With HISS, we obtain for interstitial O in amorphous InGaZnO4 (at a site where it rests at charge 0 as a peroxide ion, with O bonded to Ga at 1.88 Å, Zn at 2.07 Å, and O bonded to Zn at 2.00 Å, Zn at 2.22 Å) (remark: a learned potential made the glass; not checked against measurements, and a related check on crystals missed; a single hole may be bound too weakly; one site in one model; includes a lasting rearrangement of the glass) a (2-/1-) thermodynamic transition level below the conduction band edge of 2.04 eV and a (2-/1-) thermodynamic transition level above the valence band edge of 1.45 eV.